When CaMgAl in P6̄2m is calculated with MACE-MPA-0 (machine-learned potential) (remark: doubtful: it relaxed to a cell whose proportions differ from the given one's by over 8%), the Hill shear modulus is 21.58 GPa, the Young's modulus E in the Hill approximation is 53.67 GPa, the elastic constant C11 is 57.62 GPa, the elastic constant C12 is 15.55 GPa, the elastic constant C13 is 29.85 GPa and the elastic constant C33 is 48.85 GPa.